Computed values

near-interfacial V_O defect with one H atom added, a-HfO2 on a-InGa3Zn2O8, z = 0.7 Å into amorphous InGa3Zn2O8, with z = 0 at interface 1 | r2SCAN meta-GGA (remark: one site in one model; shallow levels aren't counted; the passivant doesn't stay bonded at the defect; its depth differs with its charge) | stable charge q between the valence and conduction band edges of a-InGa3Zn2O8 3 e